Simulation summary

VCo<sub>2</sub>NiSi<sub>2</sub> (P2<sub>1</sub>/m, no. 11) by MACE-MPA-0 (machine-learned potential) (remark: without LO-TO splitting) → highest optical phonon frequency at Γ 388 cm^-1